tetragonal Fe8Co (#139), (301) facet by r²SCAN => γ_surf 2.58 J m-2
rhombohedral Na3AgS2 (#167), (21-31) facet by r²SCAN (remark: may be polar) => γ_surf 0.45 J m-2
cubic Ru3Si7 (#229), (321) facet by r²SCAN => γ_surf 1.51 J m-2
orthorhombic W2FeB2 (#71), (011) facet by r²SCAN => γ_surf 3.76 J m-2
orthorhombic Sc2Al3 (#43), (010) facet by r²SCAN => γ_surf 1.53 J m-2
B2 TiAl, (110) facet by r²SCAN => γ_surf 1.67 J m-2
α-CaSiO3 (#15), (021) facet by r²SCAN+rVV10 (remark: may be polar) => γ_surf 1.19 J m-2
rhombohedral TbAg3Te3 (#148), (10-11) facet by r²SCAN+rVV10 => γ_surf 0.50 J m-2
monoclinic Cu2SiSe3 (#9), (101) facet by r²SCAN+rVV10 (remark: may be polar) => γ_surf 0.57 J m-2
Ca2La2MgTi3O12 (P1), (010) surface by r²SCAN => γ_surf 1.28 J m-2
tetragonal Ti6CN2 (#136), (110) facet by r²SCAN => γ_surf 2.66 J m-2
tetragonal ordered Hf0.2Zr0.8N (#87), (310) facet by r²SCAN => γ_surf 1.58 J m-2